First-principles data

According to HSE06 hybrid DFT, norsethite barium magnesium carbonate (space group R-3c, #167) has a calculated smallest direct band-gap energy Eg,dir of 6.37 eV, a calculated fundamental gap including spin–orbit effects of 6.38 eV, a density ρ of 3.78 g/cc and an E_compound − E_competing phases of 1 meV/atom. Measurements on BaMg(CO3)2 (norsethite) find a density of 3.837 g/cm³. According to r2SCAN+rVV10, NaNdPt4 (space group F-43m, #216) has an average volume per atom of 18.3 Å^3/atom. According to r2SCAN+rVV10, GeSeS (space group P21/c, #14) has a depth of the hole polaron level of 0.82 eV and a stabilisation energy of the self-trapped hole relative to the delocalised hole of 0.21 eV. At the r2SCAN meta-GGA level, Mn5Ge3(0001) surface (space group P63/mcm, #193) (remark: on (0001), O next to Mn, H to Ge and Mn) shows a r2SCAN H2O* dissociation barrier of 0.90 eV, a r2SCAN H2O(g) dissociative chemisorption barrier of 0.24 eV and a r2SCAN saddle-point energy for H2O dissociation of 0.244 eV. At the r2SCAN+rVV10 level, caesium pentafluorotellurate(IV) (space group Pnma, #62) shows a bulk modulus K of 18 GPa. At the r2SCAN meta-GGA level, the (11-3) surface of Sc2Ti3Ge4 (space group P21/c) shows a surface energy of 1.67 J/m2. At the r2SCAN meta-GGA level, KLi16Tl15Zn16S32 (space group P1, #1) shows an average volume per atom of 20.7 Å^3/atom. At the r2SCAN meta-GGA level, Sr2La2MgTi3O12(-1 1 2) surface (space group P1, #1) shows a surface energy of 1.26 J/m2. At the r2SCAN+rVV10 level, Ca2BeAsP (space group Cmc21, #36) shows an elongation of the equilibrium morphology of 1.015, an equilibrium crystal shape (ECS) flatness of 1.03, a Wulff area fraction of the main facet family of 22 %, an area-averaged γ of the equilibrium crystal shape (ECS) of 0.98 J/m2, a formation energy E_f of 5 nm NPs of -0.936 eV/atom and a sphericity of the equilibrium crystal shape of 0.96. According to HSE06 hybrid DFT, RbSbSe2 (space group P-1) has a calculated smallest direct band-gap energy Eg,dir of 2.28 eV and a calculated fundamental gap including spin–orbit effects of 2.14 eV. According to r2SCAN+rVV10, AsSe2(0 0 1) surface (space group C2/m, #12) has an electron affinity (semilocal DFT) of 4.26 eV and an ionization potential (semilocal DFT) of 4.88 eV. According to r2SCAN meta-GGA, Ti2InC MAX phase has a ΔEf of -0.79 eV/atom. According to HSEsol, Cs16LiAg7Nd8Br48 (space group Fm-3m, #225) (remark: 4f moments left out) has a net magnetization of 0.00 μ_B/atom. At the r2SCAN meta-GGA level, Sc3AsTe3 (space group P21/m, #11) shows a net magnetization of 0.00 μ_B/atom. According to the study of a defect in HSE06 (with r2SCAN's lattice and size correction), a substitutional Mo impurity at the Ho site in Ba3Ho2O6 (space group I4/mmm, #139) (remark: 4f levels left out) has a HSE06 donor charge transition level below the conduction band minimum of 0.91 eV, a HSE06 defect acceptor level above the VBM of 3.08 eV and a HSE06 trap depth of the deepest defect level, relative to the nearest band edge of 1.70 eV. At the HSE06 hybrid DFT level, Ru2Ge3 (space group P-4c2) shows a calculated energy gap of 0.77 eV. As measured, it has a band gap of 0.34 eV (tetragonal high-temperature phase, high-temperature phase, gap derived from resistivity, resistivity vs temperature).